gas-phase ion-pair formation e⁻ + SiH3(iPr) → SiH2(iPr)⁺ + H⁻ + e⁻
functional: CCSD(T)//ωB97X-D3(BJ)
remark: not checked against measurements
E$_{th}$ (thermochemical, 0 K): 10.19 eV

dissociative electron attachment to gas-phase IrO$_{2}$F yielding O⁻ and IrOF
functional: B2GP-PLYP-D3(BJ)//ωB97X-D3(BJ)
remark: not checked against measurements
E$_{th}$ (thermochemical, 0 K): 3.18 eV

gas-phase dissociative electron attachment e⁻ + Mo(NtBu)2Br2 → Mo(NtBu)2Br + Br⁻
functional: PBE0-D3(BJ)//ωB97X-D3(BJ)
remark: not checked against measurements
E$_{th}$ (thermochemical, 0 K): 0.38 eV

the gas-phase dissociative electron attachment e⁻ + ZrCp(NMe2) → Zr(NMe2) + Cp⁻
functional: PBE0-D3(BJ)//ωB97X-D3(BJ)
remark: not checked against measurements; a ground state's spin is unsure
E$_{th}$ (thermochemical, 0 K): 2.84 eV

gas-phase dissociative electron attachment e⁻ + Et2O → CH3CHOCH2CH3 + H⁻, parent molecule: diethyl ether
functional: ωB97M-V//ωB97X-D3(BJ)
remark: not checked against measurements
E$_{th}$ (thermochemical, 0 K): 3.22 eV

the gas-phase dissociative electron attachment e⁻ + GeCl3(dmp) → GeCl2(dmp)⁻ (rearranged) + Cl, dmp: 3-dimethylaminopropyl
functional: ωB97M-V//ωB97X-D3(BJ)
remark: not checked against measurements
E$_{th}$ (thermochemical, 0 K): 1.18 eV

Cl⁻ + B(OH)⁺ ion-pair channel of gas-phase BCl(OH) under electron impact
functional: ωB97M-V//ωB97X-D3(BJ)
remark: not checked against measurements
E$_{th}$ (thermochemical, 0 K): 9.16 eV

gas-phase dissociative ionization e⁻ + CoCp(NH3) → Co(NH3)⁺ + Cp + 2 e⁻
functional: PBE0-D3(BJ)//ωB97X-D3(BJ)
remark: not checked against measurements; an electronic state is unsure
E$_{th}$ (thermochemical, 0 K): 9.35 eV